Calculated properties

Task: estimate the PBEsol result for the (010) surface of ScAl3N4 (Cm) (8.0 Å film).
Answer: mean NN distance 1.870 Å, film thickness measured between the outermost atomic centers 6.808 Å and minimum atomic pair distance r$_{min}$ 1.795 Å

Q: What does PBEsol give for cubic CsKNaAlH$_6$ (F-43m, no. 216)?
A: The mean clamped-ion dielectric constant is 3.667, the n$_∞$ (orientational average) is 1.915 and the linear birefringence (e-ray index minus o-ray index) is 0.000.